Within r²SCAN, an extra F atom in amorphous Ti47N33O20 (in one cell, at the most stable site, with nearby atoms Ti 1.95, Ti 2.02, O 2.51 Å away) (remark: a most stable site has a host atom moved to another place, and a lower one may have been missed; a learned potential made the glass) is found to have a ν_min of the three F modes (host fixed) of 140 cm-1, a rigid-host ν_vib(F) for the middle of the three modes of 394 cm-1 and a frequency of the highest of three localized F vibrations with the host held fixed of 448 cm-1.